formula; space group; case; functional; volume [A^3/atom]
Ag5BiO5; C2/m; +1.6% biaxial strain in the (001) plane; MACE-MPA-0 (machine-learned potential); 15.3
Sn2Al3IrScY2; No. 38; -; DFT (PBEsol); 20.5
ordered PtS1.6Se0.4; No. 164; +3% uniaxial deformation along [1-100]; HSE06+D3; 19.0
TiNb3CN3; P3m1; +0.8% biaxial strain in the (0001) plane; DFT (r2SCAN); 10.8